Simulation summary

## Zr8NO3 [#12], O_i⁰, 36-atom supercell
HSE06 hybrid DFT results
density of states within about 0.4 eV of the Fermi level: 0.279 states/eV per atom

## ZrI2Cl [Ama2]
HSE12 results
density of states within about 0.4 eV of the Fermi level: 0.121 states/eV per atom